Simulation summary

(101) surface of α-cristobalite SiO2 with a single-silanol density of 4.9 nm⁻², etch step (*NH)2(*O)SiF + HCl(g) → (*NH)2SiClF + *OH (HCl breaking the Si-O back bond; NH in place of two of the site's O neighbours), supercell cross-section 1.63 nm² by rev-vdW-DF2//r2SCAN+rVV10 (remark: not checked against measurements) => adsorption energy before reaction (negative if bound) -0.48 eV, reaction energy (from the separated reactants to the product) 0.38 eV, reaction energy (from the separated reactants to the product, at the best site found) 0.31 eV
hydrogen-covered (110) surface of silicon, reaction CH3(g) + H* → CH4(g) (abstraction by a radical) at a surface Si atom, slab area 1.25 nm² per cell by HSE06-D3(BJ)//r2SCAN+rVV10 with a ωB97M-V cluster correction (remark: not checked against measurements) => adsorption energy before reaction (negative if bound) -0.12 eV, reaction energy (from the separated reactants to the separated products) -1.24 eV, reaction energy (from the separated reactants to the adsorbed products, before desorption) -1.34 eV, desorption energy of the gaseous product 0.11 eV